{"formula": "the reaction AlHI* → AlI* + H* on Al/Rh-terminated RhAl(110)", "xc": "rev-vdW-DF2", "length of the breaking Al-H bond in the transition state [Å]": 2.42, "modulus of the imaginary harmonic frequency of the transition structure on a rigid slab [cm⁻¹]": 274, "Bader charge on the adsorbate in the transition state (net) [e]": 0.81, "ZPE difference between transition state and initial state [eV]": -0.03}
{"formula": "loss of one H from AlH2(N(CH3)2)* to form AlH(N(CH3)2)* and H* on mixed Al/Ir-terminated IrAl(110)", "xc": "rev-vdW-DF2", "length of the breaking Al-H bond in the transition state [Å]": 2.79, "modulus of the imaginary harmonic frequency of the transition structure on a rigid slab [cm⁻¹]": 414, "Bader charge on the adsorbate in the transition state (net) [e]": 0.94, "ZPE difference between transition state and initial state [eV]": -0.06}